Computed values

Formula & Symmetry & Method & Result \\
\hline
BaCaMgSbAs & Cmc2$_{1}$, orthorhombic & GW (G0W0 from r²SCAN) & calculated least direct gap 1.78 eV; quasiparticle weight at valence top 0.76; quasiparticle weight at conduction bottom 0.78; calculated band gap with spin-orbit coupling 1.44 eV; calculated least direct gap with spin-orbit coupling 1.72 eV \\
Ga3Al7 & C2/m & r2SCAN meta-GGA & elastic constant (C11) 112 GPa; elastic constant (C12) 67.0 GPa; elastic constant (C13) 68.7 GPa; elastic constant (C22) 99.5 GPa; elastic constant (C23) 73.4 GPa; elastic constant (C33) 106 GPa \\